Compound & System & Method & Remark & Wavenumber ν̃ of the lowest of three localised nitrogen vibrations in a static lattice [1/cm] & N vib. freq. (fixed host, 2nd highest of 3 modes) [1/cm] & N vibrational frequency (highest of three modes, frozen lattice) [1/cm] \\
\hline
atomic N on the Ir(211) stepped surface & weakest-bound N at 5.5 atoms/nm² (4/cell), most stable site, others still adsorbed & rev-vdW-DF2 & metastable, as a structure with two adatoms bonded lies lower & 148 & 532 & 694 \\
atomic N on the Mo/Si-terminated tetragonal MoSi2(110) surface & weakest-bound N at 5.6 atoms/nm² (3/cell), most stable site, others still adsorbed & rev-vdW-DF2 & - & 253 & 506 & 750 \\